Calculated properties

## F-covered α-cristobalite SiO2(101) (4.9 F atoms/nm²), recoil ejection of O from the surface, kick 25° from the outward normal at a random open azimuth to the O atom, which has 2 O-Si bonds to the surface and lies 1.42 Å below the highest atom, 1.63 nm² cell at 0 K, one trajectory after a recoil of 14.03 eV
r2SCAN molecular dynamics results
greatest force pulling the O back: 7.65 eV/Å
rise of the O at the greatest force: 1.07 Å
angle of its flight from the normal (as the O comes clear): 25 degrees
kinetic energy of its lateral motion (as the O comes clear): 0.29 eV
kinetic energy of the slab (as the O comes clear): 0.96 eV
largest displacement in the slab (as the O comes clear): 1.06 Å